{"formula": "AlH(CH3)Cl adsorbate on NiAl(100), Al-terminated", "xc": "detailed balance with unit sticking on rev-vdW-DF2", "remark": "this method missed its lab check on binding energies", "log10 of the desorption rate constant in s⁻¹ (200 °C)": -8.7, "log10 of the desorption rate constant in s⁻¹ (300 °C)": -4.2, "log10 of the desorption rate constant in s⁻¹ (400 °C)": -1.0}
{"formula": "boron phosphide (BP)", "sg": "F-43m, #216", "case": "decohesion between adjacent (100) planes, cleaved between atomic layers 1.13 Å apart, one surface P-terminated and the other B-terminated", "xc": "r²SCAN", "remark": "on a k-mesh that may miss the band edges", "calculated band gap (at a rigid opening of 0.15 Å) [eV]": 1.24, "calculated band gap (at a rigid opening of 0.3 Å) [eV]": 0.88, "calculated band gap (at a rigid opening of 0.45 Å) [eV]": 0.38, "calculated band gap (at a rigid opening of 0.6 Å) [eV]": 0.00, "calculated band gap (at a rigid opening of 0.8 Å) [eV]": 0.00, "calculated band gap (at a rigid opening of 1.05 Å) [eV]": 0.00}
{"formula": "one Cl atom replacing one O atom in amorphous In-Zn oxide (In:Zn atomic ratio 1:3)", "case": "at an O site with original bond lengths of 1.95, 1.98 and 2.01 Å (Zn–O) and 2.22 Å (In–O)", "xc": "HSE06", "remark": "a learned potential made the glass; not checked against measurements; one site in one model", "Fermi level, counted upwards from the conduction band minimum, at which the ion takes two electrons and parts into a neutral O vacancy and a distant ion (charge +1) [eV]": 0.99}
{"formula": "reaction of H3PO4 with Si(OH)F2–OSiH3 (model compound for SiO2) that cleaves the Si–O linkage in aqueous solution", "case": "1 additional explicit water molecule(s), etchant 1 mol/L, associative pathway", "xc": "PBE0-D3(BJ)/SMD//B3LYP-D4", "remark": "this method missed its lab check; in ωB97M-V/SMD it lies below a neighboring minimum, so is no barrier from that side", "Gibbs energy of the first transition state relative to the separated reactants (Si-O forms, 25 °C) [kJ/mol]": 29.2, "Gibbs energy of the second transition state relative to the separated reactants (H transfer, 25 °C) [kJ/mol]": 48.0}
{"formula": "gas-phase protolysis WHCp2(OH) + H2O → WCp2(OH)2 + H2", "xc": "ωB97M-V//ωB97X-D3(BJ)", "remark": "this method missed its lab check on activation energies", "activation enthalpy at 298 K (from separated reactants, singlet path) [kJ/mol]": 185.3}
{"formula": "loss of one F atom from adsorbed SiF(CH3)2 to the Pt(111) surface, leaving Si(CH3)2* and F*", "xc": "rev-vdW-DF2", "remark": "this method missed its lab check", "activation barrier from the adsorbed reactant [eV]": 1.53}
{"formula": "clean (100) surface of MgO", "case": "C atom (bonded to 2 H, O and C; one of 4 alike) of intact adsorbed Si(OEt)4, surface coverage 0.71 nm⁻²", "xc": "r2SCAN on r2SCAN+rVV10 geometries", "Bader charge of C (ground state) [e]": 0.56, "Bader charge of C (with the core hole, counting its charge) [e]": -0.57, "adsorbate's gain of Bader electrons with the core hole (which overstates the charge transfer)": 0.11, "range of the initial-state C 1s shifts over the like atoms (highest less lowest) [eV]": 0.25}
{"formula": "amorphous In-Ga-Zn oxide (In:Ga:Zn = 2:3:1)", "case": "O atom (bonded to 2 In and 1 Ga; to 2 In and 2 Ga without the defect; 2.44 Å from the defect) at an O vacancy holding two H (charge 0; as two H on metals; the missing O was bonded to 2 In and 2 Ga; nearest metals Ga at 2.2 Å, In at 2.3 Å, In at 2.4 Å, Ga at 2.5 Å and In at 3.4 Å)", "xc": "HSE06 on r2SCAN geometries", "remark": "such values missed their lab check; a learned potential made the glass; the sign means little, as η is near 1", "quadrupole coupling C_Q of ¹⁷O [MHz]": -3.72}